First-principles data

r2SCAN gives La3YPtCu3 [Pmm2, #25] a heat of formation of -0.46 eV atom⁻¹.
BLYP gives the (1 0 0) surface plane of Fe4RhPd4 [I4/mmm, #139] (film 7.9 angstroms in thickness) (remark: doubtful: it includes the strain energy of another functional's geometry) a γ_surf of 1.30 J m⁻².
PBEsol gives a neutral O vacancy (4-fold site) in V6WO12 [R-3] (38-atom cell) a density of states within about 0.4 eV of the Fermi energy of 0.604 states/eV per atom, a DOS spin polarization near EF of 78.53 %, a total magnetization of the cell of 24 μ_B and a largest atomic spin magnetic moment of 1.571 μ_B.
r2SCAN predicts that NbRhP [Pnma, #62] has a Debye temperature from elastic constants of 439.4 K.
r2SCAN+rVV10 predicts that the (0 0 1) surface plane of cobalt monogermanide [Pnma, #62] (film 6.0 angstroms in thickness) has a work function of 4.78 eV.
r2SCAN gives Ru8Si3Ge9 [P1] (remark: doubtful: the cells may differ in a second way, such as a distortion that only some of them made, so their differences needn't come from the stated change) an electron band mass of 1.65 m0.
PET-OMat-S (machine-learned potential) gives the (1 1 1) surface plane of Ca8Rh [Fm-3m, #225] (film 19.1 angstroms in thickness) a γ_surf of 0.29 J m⁻².
r2SCAN gives the (10-10) surface of TiPdIn [P63/mmc] (12.0 Å film) a work function of 4.79 eV.